First-principles data

[r²SCAN] Ca2PF [Pmmn], at 600 K: lattice thermal conductivity κ_L of an individual 100 nm crystallite along the a axis = 2.8 W m⁻¹ K⁻¹, lattice thermal conductivity κ_L of an individual 100 nm crystallite along the b axis = 3.2 W m⁻¹ K⁻¹, c-axis lattice thermal conductivity of a single 100 nm grain = 2.2 W m⁻¹ K⁻¹
[r²SCAN+rVV10] cinnabar-type HgSe, at T = 300 K: lattice thermal conductivity κ_L of an individual 100 nm crystallite along the a axis = 0.51 W m⁻¹ K⁻¹, lattice thermal conductivity κ_L of an individual 100 nm crystallite along the b axis = 0.51 W m⁻¹ K⁻¹, c-axis lattice thermal conductivity of a single 100 nm grain = 0.68 W m⁻¹ K⁻¹
[r²SCAN] Si2BP [I-42d, No. 122], at T = 300 K: lattice thermal conductivity κ_L of an individual 100 nm crystallite along the a axis = 44 W m⁻¹ K⁻¹, lattice thermal conductivity κ_L of an individual 100 nm crystallite along the b axis = 44 W m⁻¹ K⁻¹, c-axis lattice thermal conductivity of a single 100 nm grain = 37 W m⁻¹ K⁻¹
[r²SCAN+rVV10] Bi3ScS6 [R-3, No. 148], at T = 300 K: lattice thermal conductivity κ_L of an individual 100 nm crystallite along the a axis = 1.1 W m⁻¹ K⁻¹, lattice thermal conductivity κ_L of an individual 100 nm crystallite along the b axis = 1.1 W m⁻¹ K⁻¹, c-axis lattice thermal conductivity of a single 100 nm grain = 0.87 W m⁻¹ K⁻¹
[r²SCAN] Ba3Bi(BO3)3 [R-3, No. 148], at T = 300 K: lattice thermal conductivity κ_L of an individual 100 nm crystallite along the a axis = 0.80 W m⁻¹ K⁻¹, lattice thermal conductivity κ_L of an individual 100 nm crystallite along the b axis = 0.80 W m⁻¹ K⁻¹, c-axis lattice thermal conductivity of a single 100 nm grain = 1.1 W m⁻¹ K⁻¹
[r²SCAN+rVV10] ordered GeTe0.5Se0.5 [Pmc2_1, No. 26], at T = 300 K: lattice thermal conductivity κ_L of an individual 100 nm crystallite along the a axis = 2.6 W m⁻¹ K⁻¹, lattice thermal conductivity κ_L of an individual 100 nm crystallite along the b axis = 1.8 W m⁻¹ K⁻¹, c-axis lattice thermal conductivity of a single 100 nm grain = 0.90 W m⁻¹ K⁻¹
[r²SCAN+rVV10] Ga2TeSeS [Cc, No. 9], at T = 600 K: lattice thermal conductivity κ_L of an individual 100 nm crystallite along the a axis = 0.89 W m⁻¹ K⁻¹, lattice thermal conductivity κ_L of an individual 100 nm crystallite along the b axis = 0.67 W m⁻¹ K⁻¹, c-axis lattice thermal conductivity of a single 100 nm grain = 1.1 W m⁻¹ K⁻¹
[r²SCAN+rVV10] Sn2WO5 [P2_1/c, No. 14], at T = 600 K: lattice thermal conductivity κ_L of an individual 100 nm crystallite along the a axis = 0.93 W m⁻¹ K⁻¹, lattice thermal conductivity κ_L of an individual 100 nm crystallite along the b axis = 0.47 W m⁻¹ K⁻¹, c-axis lattice thermal conductivity of a single 100 nm grain = 1.1 W m⁻¹ K⁻¹
[r²SCAN] Li2O [P4_2/mnm, No. 136], at T = 600 K: lattice thermal conductivity κ_L of an individual 100 nm crystallite along the a axis = 7.0 W m⁻¹ K⁻¹, lattice thermal conductivity κ_L of an individual 100 nm crystallite along the b axis = 7.0 W m⁻¹ K⁻¹, c-axis lattice thermal conductivity of a single 100 nm grain = 12 W m⁻¹ K⁻¹
[r²SCAN] NaCe3GeS7 [P6_3, No. 173], at T = 600 K: lattice thermal conductivity κ_L of an individual 100 nm crystallite along the a axis = 0.79 W m⁻¹ K⁻¹, lattice thermal conductivity κ_L of an individual 100 nm crystallite along the b axis = 0.79 W m⁻¹ K⁻¹, c-axis lattice thermal conductivity of a single 100 nm grain = 1.1 W m⁻¹ K⁻¹
[r²SCAN] La(H2PO2)3 [P-1, No. 2], at T = 300 K: lattice thermal conductivity κ_L of an individual 100 nm crystallite along the a axis = 1.3 W m⁻¹ K⁻¹, lattice thermal conductivity κ_L of an individual 100 nm crystallite along the b axis = 1.2 W m⁻¹ K⁻¹, c-axis lattice thermal conductivity of a single 100 nm grain = 1.1 W m⁻¹ K⁻¹
[r²SCAN] Lu2GeO5 [C2/c, No. 15], at T = 600 K: lattice thermal conductivity κ_L of an individual 100 nm crystallite along the a axis = 1.5 W m⁻¹ K⁻¹, lattice thermal conductivity κ_L of an individual 100 nm crystallite along the b axis = 1.4 W m⁻¹ K⁻¹, c-axis lattice thermal conductivity of a single 100 nm grain = 1.3 W m⁻¹ K⁻¹
[r²SCAN+rVV10] 2H-LaBr2 [P63/mmc], at 600 K: lattice thermal conductivity κ_L of an individual 100 nm crystallite along the a axis = 2.3 W m⁻¹ K⁻¹, lattice thermal conductivity κ_L of an individual 100 nm crystallite along the b axis = 2.3 W m⁻¹ K⁻¹, c-axis lattice thermal conductivity of a single 100 nm grain = 0.34 W m⁻¹ K⁻¹
[r²SCAN] Ca3ZnON2 [P4/mmm, No. 123], at T = 600 K: lattice thermal conductivity κ_L of an individual 100 nm crystallite along the a axis = 3.3 W m⁻¹ K⁻¹, lattice thermal conductivity κ_L of an individual 100 nm crystallite along the b axis = 3.3 W m⁻¹ K⁻¹, c-axis lattice thermal conductivity of a single 100 nm grain = 3.8 W m⁻¹ K⁻¹
[r²SCAN] fergusonite-type EuTaO4, at T = 600 K: lattice thermal conductivity κ_L of an individual 100 nm crystallite along the a axis = 2.9 W m⁻¹ K⁻¹, lattice thermal conductivity κ_L of an individual 100 nm crystallite along the b axis = 2.1 W m⁻¹ K⁻¹, c-axis lattice thermal conductivity of a single 100 nm grain = 2.9 W m⁻¹ K⁻¹
[r²SCAN+rVV10] Sr2OTe [P4/nmm, No. 129], at T = 300 K: lattice thermal conductivity κ_L of an individual 100 nm crystallite along the a axis = 4.2 W m⁻¹ K⁻¹, lattice thermal conductivity κ_L of an individual 100 nm crystallite along the b axis = 4.2 W m⁻¹ K⁻¹, c-axis lattice thermal conductivity of a single 100 nm grain = 2.3 W m⁻¹ K⁻¹